compound; space group; system; theory; E_f [eV atom⁻¹]; experiment
Mo₃PoTe₅; P31m, trigonal; -; r2SCAN+D4; -0.17; -
sulvanite-type Cu₃TaS₄; -; -; r2SCAN+rVV10; -0.69; -
CuFe2S6; Pmn21; -; PBE; -0.35; -
Cr₃WO₅N; P1, triclinic; -; r2SCAN+U; -1.85; -
BaAl₃Si₃; Pm3̄n, cubic; -; r2SCAN; -0.14; -
KCuZrTe₃; Cmcm, orthorhombic; -; r2SCAN+rVV10; -0.95; -
Mn₂Ni₂GeAs; P6̄m2, hexagonal; -; r2SCAN; -0.27; -
LiMgBO3; Cm; -; r2SCAN; -2.65; -
Lu₂NiCoO₆; P2₁/c, monoclinic; -; HSE06; -2.42; -
Zn₃As₂; P4̄m2, tetragonal; nonmagnetic calculation; HSE06; -0.18; Zn3As2 (phase not stated): formation enthalpy -133.89 kJ/mol (single crystal, 298.15 K)
Na₄Mn₄P₃N; Pmmn, orthorhombic; -; r2SCAN; -0.60; -
LiLa; P6̄m2, hexagonal; -; PBE; 0.15; -
VRe2; P-3m1; no spin; r2SCAN; -0.23; -
(BrF5)(ClF5); Cm; -; r2SCAN+rVV10; -0.88; -
Li3MgCo4O8; R-3m; -; r2SCAN+U; -1.79; -
tetragonal LiGdW₂O₈; I4̄, tetragonal; -; r2SCAN; -2.71; -
HgTi₂N₂Cl₄; Pc, monoclinic; -; r2SCAN+rVV10; -1.52; -
PrPaO₄; I4₁/amd, tetragonal; -; r2SCAN; -3.93; -
DyMg₇; R3̄m, rhombohedral; nonmagnetic calculation; PBE; -0.02; -
ordered CdSe₀.₅S₀.₅; I4̄2d, tetragonal; -; HSE06; -0.76; -
GdIn₃; Pm3̄m, cubic; -; r2SCAN; -0.53; -
Pr5Th3S6; R-3m; -; r2SCAN+rVV10; -1.80; -
V2OBr2; I4/mmm; -; r2SCAN+rVV10; -1.49; -
Sr₂ScNbO₆; I4/m, tetragonal; -; r2SCAN; -3.42; -
Cs₂CaHgBr₆; Fm3̄m, cubic; -; r2SCAN+rVV10; -1.70; -
Cs₉Mn₂Te₄Cl₅; I4/mmm, tetragonal; -; r2SCAN+rVV10; -1.68; -
Os₃Al₂; I4/mmm, tetragonal; -; r2SCAN; -0.32; -
Na₃Sn₂C₁₆; C2/m, monoclinic; -; r2SCAN+rVV10; -0.01; -
TlLu₆Sc₅O₁₈; Cm, monoclinic; -; HSE06; -3.41; -
NaMgAgC₄; R3m, rhombohedral; -; r2SCAN; 0.43; -
ThReB4; Cmmm; -; r2SCAN; -0.58; -
Mn₃Fe₂O₂F₈; P4̄2₁m, tetragonal; -; r2SCAN+U; -2.59; -